We ran DFT (PBEsol) on orthorhombic BeGeAsP (I212121, orthorhombic) and found that its E_form is -0.2 eV atom⁻¹.
We ran SevenNet-l3i5 (machine-learned potential) on orthorhombic HfZrTi2VN5 (Imm2, orthorhombic) and found that its E_form is -1.6 eV atom⁻¹.
When orthorhombic HfScW2Mo2 (Imm2, orthorhombic) is calculated with PET-MAD-S 1.6 (machine-learned potential), the E_form is -0.1 eV atom⁻¹.
We ran r²SCAN+D3(BJ) on monoclinic VNbO4 (P21/c, monoclinic) (remark: doubtful: it includes the strain energy of another functional's geometry) and found that its E_form is -2.8 eV atom⁻¹.
We ran DFT-LDA on In3AlN4 (Pm) (remark: doubtful: it includes the strain energy of another functional's geometry) and found that its E_form is -0.7 eV atom⁻¹.
When monoclinic CaH4CdO4 (P2/m, monoclinic) is calculated with SevenNet-0+D3(BJ) (machine-learned potential), the E_form is -1.6 eV atom⁻¹.
We ran PET-OMat-S (machine-learned potential) on orthorhombic chromium monoboride and found that its E_form is -0.5 eV atom⁻¹. As measured, it has a formation enthalpy of -75.4 kJ/mol (orthorhombic).
We ran DFT (PBE) on Sn3Si4Ge7 (R3m) and found that its E_form is 0.1 eV atom⁻¹.